First-principles data

According to LAK on r2SCAN geometries, the nearest metal to an H on metal at an O vacancy holding one H (charge +1) in amorphous In-Ga-Zn oxide (In:Ga:Zn = 1:2:1) (remark: such values missed their lab check; a learned potential made the glass; some sites include a lasting rearrangement of the glass) has a greatest absolute value of e²qQ/h (C_Q) for ⁷¹Ga among 18 such sites occupied by gallium of 32.4 MHz, a site-to-site variation (1σ) in the magnitude of the ⁷¹Ga nuclear quadrupole coupling constant C_Q among 18 gallium sites of 8.3 MHz, a site-averaged size of the nuclear quadrupole coupling constant C_Q of ⁷¹Ga over 15 sites with 3 O and 1 H neighbors of 21.3 MHz and a site-averaged size of the nuclear quadrupole coupling constant C_Q of ⁷¹Ga over 3 sites with 4 O and 1 H neighbors of 18.4 MHz.
According to transition-state theory on PBEsol with r2SCAN+rVV10's prefactor, a single Mn adatom on bare wurtzite ZnO(10-10) (remark: the same calculation in r2SCAN+rVV10 missed its lab check on barriers; the adatom is metastable, as it's lower once it enters or rearranges the surface) has a Γ_hop per path in the easiest direction at 25 °C of 1.9e+07 s⁻¹, a Γ_hop per path in the easiest direction at 100 °C of 2.2e+08 s⁻¹, a Γ_hop per path in the easiest direction at 250 °C of 3.7e+09 s⁻¹ and a Γ_hop per path in the easiest direction at 400 °C of 1.7e+10 s⁻¹.
At the rev-vdW-DF2 with HSE06 band edges level, an interstitial K atom (K_i) in 2H-MoTe2 [P63/mmc] (chemical potentials referenced to the elemental phases) (remark: a lower state may be missing; not converged with the cell's size; not checked against measurements) shows a defect formation energy at mid-gap of 0.95 eV and a preferred defect charge q with the electron chemical potential at mid-gap of 1 e.
According to r2SCAN on r2SCAN+rVV10 geometries, a surface In atom (bonded to 5 O, and to N of the adsorbate; 1.5 Å below the adsorbate-free surface's top heavy atom) beside the adsorbed product of the step O-H* + Ta(NMe2)5 → O-Ta(NMe2)4* + HNMe2 on hydroxylated (111)-oriented slab of bixbyite In2O3 with 3.4 bridged OH groups per nm² (adsorption density 0.56 nm⁻²) (remark: the product may have lower forms) has a Bader atomic charge q(In) in the electronic ground state of 1.88 e and a q_Bader(In) with the core hole (hole charge included) of 2.27 e.
At the PBEsol + harmonic transition-state theory on rescaled r2SCAN geometries and vibrations level, a single F atom inserted into amorphous Ti42Si8N50 (average over simulation cells, without tunneling correction) (remark: not checked against measurements; a most stable site has a host atom moved to another place, and a lower one may have been missed; mostly host atoms move at a saddle, so the prefactor is poor; for H in metallic glasses such barriers are mostly above the measured ones; a learned potential made the glass; may be off by several orders of magnitude) shows a log₁₀(D/m² s⁻¹) at 25 °C of -51.8, a log₁₀(D/m² s⁻¹) at 100 °C of -42.8 and a log₁₀(D/m² s⁻¹) at 400 °C of -26.8.
At the optB88-vdW//rev-vdW-DF2 level, HCOOH* → COOH* + H* on Ru(10-15) precovered with 5.9 C2H5/nm² (1.35 nm² surface supercell) (remark: not checked against measurements; the layer rearranges into a higher form than its reference, and a lower one may exist; the layer rearranges into a lower form than its reference; the layer has a lower arrangement that the search missed; the search may have missed a lower arrangement of the layer) shows a ΔEr (each adsorbed species calculated separately) of -0.67 eV.
According to DFT-r2SCAN, a single C atom inserted into amorphous Ti35Si22N43 (averaged over structural models, ZPE neglected) (remark: not checked against measurements; a cell of the glass isn't fully settled; the settled glass's own saddles weren't calculated, which makes the barrier unsure; for H in metallic glasses such barriers are mostly above the measured ones; a learned potential made the glass) has a permeation barrier per C atom with respect to diamond of 2.33 eV.
According to r2SCAN+rVV10, the removal of one surface atom as LaF3(g) on rearranged form of fluorinated hexagonal La2O3(0001), with F, after replacing 1.7 O per nm² by 2 F each (surface unit cell of 1.20 nm²) (remark: not checked against measurements; an upper bound) has a removal energy at the easiest site found, with any ligands taken from the surface of 5.69 eV.